When Ca4CdO5 (space group I4/m, no. 87) (carriers: electrons) is calculated with PBEsol, with HSE06's band energies, the share of electron resistivity from LA and TA phonon scattering (nearest 5%) is 0.0 % and the conduction-band density-of-states mass from the HSE06 band structure is 0.41 mₑ.

We ran PBEsol, with HSE06's band energies on NaNbS2 (space group P6_3/mmc, no. 194) (carriers: electrons) and found that its share of electron resistivity from LA and TA phonon scattering (nearest 5%) is 10 % and its conduction-band density-of-states mass from the HSE06 band structure is 2.00 mₑ.

When 6H-PbI2 is calculated with PBEsol, with HSE06's band energies, the share of electron resistivity from LA and TA phonon scattering (nearest 5%) is 0.0 % and the in-plane electron mobility (ab plane) is 55 cm2/V·s.

We ran PBEsol, with HSE06's band energies on Hg5As2I4 (space group I-4) (carriers: electrons) and found that its share of electron resistivity from LA and TA phonon scattering (nearest 5%) is 5 % and its conduction-band density-of-states mass from the HSE06 band structure is 0.14 mₑ.